| Formula | Symmetry | System | Functional | Remark | Result |
|---|---|---|---|---|---|
| Hg3ZnSeTe3 | R3m | Bi substituting for Te (next to 4 Hg), 1 in 12 | HSE06 | doubtful | net magnetic moment of the simulation cell (spin only) 0.250 Bohr magnetons; maximum local spin moment 0.070 Bohr magnetons |
| Y₃MoO₆ | No. 148 | Ti-on-Y substitution (TiY), Ti doping level: 16.7% | LAK | doubtful | theoretical largest energy gap near the Fermi level 2.336 eV; theoretical energy gap between occupied and unoccupied states 0.870 eV |
| BaSr₃Cu₂Si₄O₁₄ | No. 8 | - | HSE06 | - | net spin moment 0.08 Bohr magnetons per atom |
| CaSrZnBi₂ | No. 36 | - | AK13 | - | average electron effective mass 0.15 m_e |
| Li2SiS3 | Imm2 | - | GGA-PBEsol | - | strong-absorption onset (α = 10 μm⁻¹) 4.136 eV; reflectance R at λ = 589 nm 16.88 %; n(589 nm) 2.394; extinction coefficient at 589 nm 0.032; n(193 nm) 2.528; extinction coefficient at 193 nm 1.414 |
| Sc₂SbTe | No. 123 | P-on-Te substitution (PTe), 1-in-8 replacement | r2SCAN+SOC | doubtful: it includes the strain energy of another functional's geometry | ΔE_sub -1.00 eV |
| WCo5 | P-62m | (10-10) surface, 11.3 Å film | GGA-PBEsol | - | net spin moment 0.74 Bohr magnetons per atom |
| Pt₂Cu₃ | No. 12 | Co-on-Pt substitution (CoPt), 1-in-12 replacement | r2SCAN+rVV10 | doubtful: it includes the strain energy of another functional's geometry | ΔE_sub 0.51 eV |
| Mg₂PdBi(110) | No. 123 | 4.6 Å thick | GGA-PBEsol | - | surface energy per unit area 0.77 J/m² |
| MnSi₂ | No. 139 | - | LDA | - | N(E) within ~0.4 eV of E_F 0.420 states/eV per atom; spin polarization P close to the Fermi level 42.48 %; maximum local spin moment 0.900 Bohr magnetons; magnetocrystalline anisotropy energy (positive for an easy axis) 0.008 meV/atom; magneto-crystalline anisotropy energy (MAE) per volume (positive values favour an easy axis) 0.120 MJ/m³; μ_orb of the most magnetic element -0.005 Bohr magnetons |
| Sr4Mg3Ag | P4/mmm | (110) surface, 11.4 Å film | r²SCAN | - | E_vac − E_F 2.77 eV |
| Ca₃Mg₇In₄ | No. 2 | Y-on-Ca substitution (YCa) (18-fold site), 1-in-6 replacement | optPBE-vdW | doubtful: it includes the strain energy of another functional's geometry | ΔE_sub 0.02 eV |